| formula | case | theory | result |
|---|---|---|---|
| low-cristobalite SiO2(101) carrying 4.9 single (Q³) SiOH groups per 100 Å² | reaction O-H* + SiH3Cl → O-SiH3* + HCl (first ligand exchange), calculated in a cell of 1.63 square nanometers | r2SCAN+rVV10 | d(Si–O) of the new bond in the product 1.65 Å |
| α-Al2O3(0001) bearing 15.3 bridging OH per nm² (hydroxylated) | reaction O-H* + SiH3Me → O-SiH2Me* + H2 (first ligand exchange), calculated in a cell of 1.37 square nanometers | r2SCAN+rVV10 | d(Si–O) of the new bond in the product 1.63 Å |
| hydroxylated monoclinic-phase HfO2(-111) slab with 2.3 on-top OH, 2.3 bridging OH and 2.3 H2O per nm² | reaction O-H* + SiH3(NiPr2) → O-SiH3* + HNiPr2 (first ligand exchange), cell cross-section 1.31 nm² parallel to the surface | r2SCAN+rVV10 | d(Si-O) of the new bond, product 1.66 Å |